Calculated properties

Calculations on a C substitutional on Se in cristobalite-like GeSe2 [I-42d] with r2SCAN+rVV10 yield a unpaired electrons (charge +2) of 0.0, a unpaired electrons (charge +1) of 1 and a local moment on the C atom (charge +1, in its PAW sphere) of 0.33 μB.